Computed values

formula & space group & theory & result \\
\hline
rhombohedral RbCd4Bi2As & R-3m, #166 & r2SCAN+rVV10 & integrated solar absorptance A_sol of an optically flat surface 62 %; quasi-static Q_LSPR (−ε1/ε2) at 555 nm 0.00; reflectance at 555 nm 41 %; visible light transmittance of a film 10 nm thick 32 %; ΔR between polarizations at 555 nm 4 points; ratio of the two largest principal plasma energies (smaller/larger) 1 \\
hexagonal BaCd3Ge2 & P6/mmm, #191 & DFT (r2SCAN) & integrated solar absorptance A_sol of an optically flat surface 36 %; quasi-static Q_LSPR (−ε1/ε2) at 633 nm 0.43; reflectance at 633 nm 60 %; visible light transmittance of a film 10 nm thick 24 % \\
tetragonal Ta2B & I4/mcm, #140 & DFT (r2SCAN) & integrated solar absorptance A_sol of an optically flat surface 44 %; quasi-static Q_LSPR (−ε1/ε2) at 633 nm 0.00; reflectance at 633 nm 53 %; ΔR between polarizations at 633 nm 4 points; ratio of the two largest principal plasma energies (smaller/larger) 0.60 \\
cubic IrInSn & F-43m, #216 & DFT (r2SCAN) & integrated solar absorptance A_sol of an optically flat surface 35 %; quasi-static Q_LSPR (−ε1/ε2) at 633 nm 0.14; reflectance at 633 nm 41 %; visible light transmittance of a film 10 nm thick 40 %; ΔR between polarizations at 633 nm 0 points; ratio of the two largest principal plasma energies (smaller/larger) 1 \\
hexagonal Sr2MgZn3 & P-6m2, #187 & DFT (r2SCAN) & integrated solar absorptance A_sol of an optically flat surface 28 %; quasi-static Q_LSPR (−ε1/ε2) at 555 nm 1.22; reflectance at 555 nm 68 %; visible light transmittance of a film 10 nm thick 51 %; ΔR between polarizations at 555 nm 41 points; ratio of the two largest principal plasma energies (smaller/larger) 1 \\
rhombohedral Ca3Mg2Au2Te2 & R-3m, #166 & r2SCAN+rVV10 & integrated solar absorptance A_sol of an optically flat surface 50 % \\
cubic Pd3Pb & Pm-3m, #221 & DFT (r2SCAN) & integrated solar absorptance A_sol of an optically flat surface 34 %; quasi-static Q_LSPR (−ε1/ε2) at 633 nm 0.43; reflectance at 633 nm 71 %; visible light transmittance of a film 10 nm thick 14 % \\
tetragonal PdGa5 & I4/mcm, #140 & DFT (r2SCAN) & integrated solar absorptance A_sol of an optically flat surface 29 %; quasi-static Q_LSPR (−ε1/ε2) at 633 nm 0.28; reflectance at 633 nm 71 %; visible light transmittance of a film 10 nm thick 9 %; ΔR between polarizations at 633 nm 10 points; ⟨ε2^inter⟩ (λ = 800–2500 nm) 58.7 \\
tetragonal SrAs2 & I4/mmm, #139 & r2SCAN+rVV10 & integrated solar absorptance A_sol of an optically flat surface 33 %; quasi-static Q_LSPR (−ε1/ε2) at 633 nm 4.15; reflectance at 633 nm 69 %; visible light transmittance of a film 10 nm thick 63 %; ΔR between polarizations at 633 nm 73 points; ratio of the two largest principal plasma energies (smaller/larger) 1 \\
fluorite-type CoSi2 & Fm-3m, #225 & DFT (r2SCAN) & integrated solar absorptance A_sol of an optically flat surface 42 %; quasi-static Q_LSPR (−ε1/ε2) at 633 nm 0.00; reflectance at 633 nm 24 %; ΔR between polarizations at 633 nm 0 points; ratio of the two largest principal plasma energies (smaller/larger) 1 \\
hexagonal BaPtP & P-6m2, #187 & DFT (r2SCAN) & integrated solar absorptance A_sol of an optically flat surface 48 %; quasi-static Q_LSPR (−ε1/ε2) at 532 nm 0.62; reflectance at 532 nm 57 %; visible light transmittance of a film 10 nm thick 56 %; ΔR between polarizations at 532 nm 48 points; ratio of the two largest principal plasma energies (smaller/larger) 1 \\
monoclinic CuCoS4 & P21/c, #14 & DFT (r2SCAN) & integrated solar absorptance A_sol of an optically flat surface 62 %; quasi-static Q_LSPR (−ε1/ε2) at 633 nm 0.00; reflectance at 633 nm 32 %; visible light transmittance of a film 10 nm thick 46 %; ΔR between polarizations at 633 nm 9 points; ratio of the two largest principal plasma energies (smaller/larger) 0.96 \\
hexagonal YTaB4 & P6/mmm, #191 & DFT (r2SCAN) & integrated solar absorptance A_sol of an optically flat surface 45 %; quasi-static Q_LSPR (−ε1/ε2) at 633 nm 0.00; reflectance at 633 nm 54 %; visible light transmittance of a film 10 nm thick 23 % \\
BaCu4As2 & Cmmm & r2SCAN+rVV10 & integrated solar absorptance A_sol of an optically flat surface 53 %; quasi-static Q_LSPR (−ε1/ε2) at 1550 nm 1.73; reflectance at 1550 nm 80 %; visible light transmittance of a film 10 nm thick 37 %; ΔR between polarizations at 1550 nm 33 points; ratio of the two largest principal plasma energies (smaller/larger) 0.92 \\
rhombohedral Y3AsS2 & R-3m, #166 & DFT (r2SCAN) & integrated solar absorptance A_sol of an optically flat surface 56 %; visible light transmittance of a film 200 nm thick 1 % \\
NiCu3Be4 & Im-3m & DFT (r2SCAN) & integrated solar absorptance A_sol of an optically flat surface 19 %; quasi-static Q_LSPR (−ε1/ε2) at 800 nm 3.90; reflectance at 800 nm 91 %; visible light transmittance of a film 10 nm thick 43 % \\
BaAu3Ga & P4/nmm & DFT (r2SCAN) & integrated solar absorptance A_sol of an optically flat surface 41 %; quasi-static Q_LSPR (−ε1/ε2) at 250 nm 0.03; reflectance at 250 nm 33 %; visible light transmittance of a film 10 nm thick 33 %; ΔR between polarizations at 250 nm 4 points; ratio of the two largest principal plasma energies (smaller/larger) 0.68 \\
ThAsPo3 & P4/nmm & r2SCAN+rVV10 & integrated solar absorptance A_sol of an optically flat surface 42 %; quasi-static Q_LSPR (−ε1/ε2) at 633 nm 0.16; reflectance at 633 nm 54 % \\
monoclinic Lu5PtTe4 & C2/m, #12 & r2SCAN+rVV10 & integrated solar absorptance A_sol of an optically flat surface 60 % \\
LuNi2Ge2 & I4/mmm & DFT (r2SCAN) & integrated solar absorptance A_sol of an optically flat surface 43 %; quasi-static Q_LSPR (−ε1/ε2) at 633 nm 0.08; reflectance at 633 nm 44 %; visible light transmittance of a film 10 nm thick 41 %; ΔR between polarizations at 633 nm 9 points; ⟨ε2^inter⟩ (λ = 800–2500 nm) 25.2 \\
cubic Lu2NiZn & Fm-3m, #225 & DFT (r2SCAN) & integrated solar absorptance A_sol of an optically flat surface 39 %; quasi-static Q_LSPR (−ε1/ε2) at 633 nm 0.06; reflectance at 633 nm 38 %; visible light transmittance of a film 10 nm thick 44 %; ΔR between polarizations at 633 nm 0 points; ⟨ε2^inter⟩ (λ = 800–2500 nm) 31.4 \\
hexagonal Pd2SbTe & P-6m2, #187 & DFT (r2SCAN) & integrated solar absorptance A_sol of an optically flat surface 29 %; quasi-static Q_LSPR (−ε1/ε2) at 633 nm 0.87; reflectance at 633 nm 70 %; visible light transmittance of a film 10 nm thick 31 % \\
cubic MoZn3 & Pm-3m, #221 & DFT (r2SCAN) & integrated solar absorptance A_sol of an optically flat surface 56 %; quasi-static Q_LSPR (−ε1/ε2) at 633 nm 0.00; reflectance at 633 nm 40 % \\
tetragonal CaRh2Si2 & I4/mmm, #139 & DFT (r2SCAN) & integrated solar absorptance A_sol of an optically flat surface 44 %; quasi-static Q_LSPR (−ε1/ε2) at 633 nm 0.06; reflectance at 633 nm 52 %; visible light transmittance of a film 10 nm thick 32 %; ΔR between polarizations at 633 nm 5 points; ratio of the two largest principal plasma energies (smaller/larger) 0.77 \\
cubic PdHg & Pm-3m, #221 & DFT (r2SCAN) & integrated solar absorptance A_sol of an optically flat surface 33 %; quasi-static Q_LSPR (−ε1/ε2) at 633 nm 0.43; reflectance at 633 nm 55 %; visible light transmittance of a film 10 nm thick 40 % \\
NiAs-type BeTe & P63/mmc, #194 & r2SCAN+rVV10 & integrated solar absorptance A_sol of an optically flat surface 57 %; quasi-static Q_LSPR (−ε1/ε2) at 633 nm 0.00; reflectance at 633 nm 50 %; visible light transmittance of a film 10 nm thick 15 %; ΔR between polarizations at 633 nm 0 points \\
tetragonal Ba2Sr2Tl & I4/mmm, #139 & DFT (r2SCAN) & integrated solar absorptance A_sol of an optically flat surface 38 %; quasi-static Q_LSPR (−ε1/ε2) at 555 nm 0.68; reflectance at 555 nm 53 %; visible light transmittance of a film 10 nm thick 55 %; ΔR between polarizations at 555 nm 6 points; ratio of the two largest principal plasma energies (smaller/larger) 1 \\
rhombohedral Li2Cd2In & R-3m, #166 & DFT (r2SCAN) & integrated solar absorptance A_sol of an optically flat surface 32 %; quasi-static Q_LSPR (−ε1/ε2) at 250 nm 2.33; reflectance at 250 nm 75 %; visible light transmittance of a film 10 nm thick 18 % \\
tetragonal ScAu2 & I4/mmm, #139 & DFT (r2SCAN) & integrated solar absorptance A_sol of an optically flat surface 51 %; quasi-static Q_LSPR (−ε1/ε2) at 633 nm 0.00; reflectance at 633 nm 48 %; visible light transmittance of a film 10 nm thick 20 %; ΔR between polarizations at 633 nm 4 points; ratio of the two largest principal plasma energies (smaller/larger) 1 \\
orthorhombic TaVP & Pnma, #62 & DFT (r2SCAN) & integrated solar absorptance A_sol of an optically flat surface 39 %; quasi-static Q_LSPR (−ε1/ε2) at 633 nm 0.01; reflectance at 633 nm 57 %; visible light transmittance of a film 10 nm thick 21 %; ΔR between polarizations at 633 nm 3 points \\
PtPbBi & F-43m & r2SCAN+rVV10 & integrated solar absorptance A_sol of an optically flat surface 32 %; average 400–700 nm optical absorption per particle volume for a small spherical nanoparticle in water 19.7 μm² per μm³ \\
trigonal NbSiS4 & P-3m1, #164 & DFT (r2SCAN) & integrated solar absorptance A_sol of an optically flat surface 70 %; visible light transmittance of a film 200 nm thick 10 %; ratio of the two largest principal plasma energies (smaller/larger) 1; reflectance at 555 nm 16 %; quasi-static Q_LSPR (−ε1/ε2) at 555 nm 0.00; ΔR between polarizations at 555 nm 10 points \\